Calculated properties

V<sub>2</sub>MnCo<sub>9</sub> [P4/mmm], neutral Mn on the Co site (site 1 of 4), 48-site supercell, all Δμ = 0 relative to the elemental phases / MACE-MPA-0 (machine-learned potential) / formation energy: 0.23 eV
SrCu2B2O6 [I4/mcm], neutral F interstitial, 44-atom cell, from the pure elements / DFT (PBEsol) (remark: not the ground state) / formation energy: -2.14 eV
CoAg<sub>4</sub>Al<sub>3</sub> [R3m], neutral Co vacancy, 32-site supercell, all Δμ = 0 relative to the elemental phases / DFT (PBEsol) / formation energy: 1.36 eV
Nb<sub>13</sub>Rh<sub>3</sub> [Amm2], neutral Rh on the Nb site (site 1 of 7), 32-atom supercell, Nb-rich conditions / DFT (r2SCAN) / formation energy: 0.56 eV
orthorhombic barium lead oxide, neutral Xe interstitial, 30-site supercell, all Δμ = 0 relative to the elemental phases / r²SCAN+SOC (remark: doubtful: it includes the strain energy of another functional's geometry) / formation energy: 8.09 eV
In<sub>2</sub>Ga<sub>6</sub>AsSb<sub>7</sub> [Cm], neutral Ga vacancy (site 4 of 6), 48-site supercell, all Δμ = 0 relative to the elemental phases / DFT (r2SCAN) (remark: doubtful) / formation energy: 1.89 eV
Ge<sub>3</sub>Si<sub>2</sub>C<sub>3</sub> [Fmm2], neutral Si vacancy, 64-site supercell, all Δμ = 0 relative to the elemental phases / WC (remark: doubtful: it includes the strain energy of another functional's geometry) / formation energy: 2.47 eV
NbPtPd<sub>4</sub> [Cmmm], neutral Nb vacancy, 36-site supercell, all Δμ = 0 relative to the elemental phases / DFT (PBEsol) / formation energy: 2.99 eV
Ga7N2P2As3 [P1], neutral N-on-P antisite (site 1 of 2), 28-atom cell, from the pure elements / PBEsol+D3(BJ) (remark: doubtful: it includes the strain energy of another functional's geometry) / formation energy: 0.01 eV
Pt<sub>2</sub>GeSi<sub>2</sub> [P-1], neutral Pt vacancy (9-fold site), 30-site supercell, all Δμ = 0 relative to the elemental phases / optB88-vdW (remark: doubtful: it includes the strain energy of another functional's geometry) / formation energy: 1.88 eV
La4SbSe2S [Imma], neutral Sb-on-S antisite, 32-atom cell, from the pure elements / hybrid DFT (HSE06) (remark: doubtful: it includes the strain energy of another functional's geometry) / formation energy: 1.53 eV
Pb5CdS3Se3 [Pmm2], neutral Pb vacancy (site 4 of 5), 24-atom cell, from the pure elements / DFT (PBEsol) / formation energy: 2.19 eV
Cd<sub>3</sub>Zn<sub>3</sub>S<sub>4</sub>Te<sub>2</sub> [Cm], neutral Cd vacancy (site 3 of 3), 36-site supercell, all Δμ = 0 relative to the elemental phases / WC (remark: doubtful: it includes the strain energy of another functional's geometry) / formation energy: 2.94 eV
NbWAlC [P-3m1], neutral C vacancy (next to 6 W), 32-site supercell, all Δμ = 0 relative to the elemental phases / MS1 (remark: doubtful: it includes the strain energy of another functional's geometry) / formation energy: -0.81 eV
BaCaGa<sub>2</sub>Si<sub>2</sub> [P6<sub>3</sub>/mmc], neutral Si on the Ga site, 36-site supercell, all Δμ = 0 relative to the elemental phases / vdW-DF3-opt2 (remark: doubtful: it includes the strain energy of another functional's geometry) / formation energy: 0.26 eV
SrCaCr<sub>2</sub>O<sub>8</sub> [I-4m2], neutral Cr vacancy (site 2 of 2), 36-site supercell, all Δμ = 0 relative to the elemental phases / DFT (PBEsol) / formation energy: 15.33 eV
YbPdBi [F-43m], neutral Yb on the Bi site, 24-site supercell, all Δμ = 0 relative to the elemental phases / SevenNet-l3i5 (machine-learned potential) / formation energy: 0.26 eV
FePd<sub>3</sub> [I4/mmm], neutral Pd vacancy (site 1 of 2), 32-atom supercell, Fe-rich conditions / DFT (r2SCAN) (remark: doubtful: it includes the strain energy of another functional's geometry) / formation energy: 0.92 eV
In<sub>2</sub>Ga<sub>4</sub>Te<sub>5</sub>Se, neutral Se on the Te site (site 5 of 5) in a sheet, 36-site supercell, all Δμ = 0 relative to the elemental phases / SevenNet-l3i5+D3(BJ) (machine-learned potential) / formation energy: -0.40 eV
Zr<sub>2</sub>Ti<sub>6</sub>Si<sub>7</sub>Ge [Cm], neutral Zr on the Ti site (site 3 of 5), 32-site supercell, all Δμ = 0 relative to the elemental phases / DFT (PBEsol) / formation energy: -0.27 eV
cadmium(II) selenide [R3m], neutral Se vacancy (site 1 of 3), 24-atom supercell, Se-rich conditions / hybrid DFT (HSE06) (remark: doubtful: it includes the strain energy of another functional's geometry) / formation energy: 3.12 eV
MnAu<sub>5</sub>Cu [P4/mmm], neutral Cu vacancy, 28-site supercell, all Δμ = 0 relative to the elemental phases / DFT (r2SCAN) / formation energy: 0.49 eV
SrAu<sub>4</sub>Zn<sub>6</sub> [P-6m2], neutral Zn on the Au site (8-fold site), 33-site supercell, all Δμ = 0 relative to the elemental phases / TM (remark: doubtful: it includes the strain energy of another functional's geometry) / formation energy: 0.54 eV
CrSnO<sub>2</sub> [R-3m], neutral Sn vacancy, 28-site supercell, all Δμ = 0 relative to the elemental phases / DFT (r2SCAN) / formation energy: -0.03 eV
InGa3AsSb3 [Pmm2], neutral Sb vacancy (site 2 of 3), 32-atom cell, from the pure elements / DFT (PBEsol) / formation energy: 1.93 eV
Zr3Co4Ge2Si2 [Immm], neutral Si vacancy, 33-atom cell, from the pure elements / SevenNet-0 (machine-learned potential) / formation energy: 3.20 eV
Ge6SSe4Te [P1], neutral Ge vacancy (site 6 of 6), 24-atom cell, from the pure elements / vdW-DF2 (remark: doubtful: it includes the strain energy of another functional's geometry) / formation energy: 0.15 eV
ordered ZnS<sub>0.5</sub>Se<sub>0.5</sub> [Pm], neutral S on the Se site (site 3 of 3), 24-site supercell, all Δμ = 0 relative to the elemental phases / hybrid DFT (HSE06) (remark: doubtful: it includes the strain energy of another functional's geometry) / formation energy: -0.22 eV
CaLa<sub>2</sub>CBi [P4/mmm], neutral Bi on the Ca site, 30-site supercell, all Δμ = 0 relative to the elemental phases / r²SCAN+SOC (remark: doubtful: it includes the strain energy of another functional's geometry) / formation energy: 0.15 eV
LaIrCu [C2/m], neutral Ir vacancy, 36-site supercell, all Δμ = 0 relative to the elemental phases / BLYP (remark: doubtful: it includes the strain energy of another functional's geometry) / formation energy: 1.88 eV
ScAlN2 [P2/m], neutral N vacancy (site 3 of 4), 24-atom cell, from the pure elements / hybrid DFT (HSE06) (remark: doubtful: it includes the strain energy of another functional's geometry) / formation energy: 4.06 eV
Hf3Pd2Al7 [C2/m], neutral Pd-on-Hf antisite (20-fold site), 36-atom cell, from the pure elements / OFR2 (remark: doubtful: it includes the strain energy of another functional's geometry) / formation energy: 1.82 eV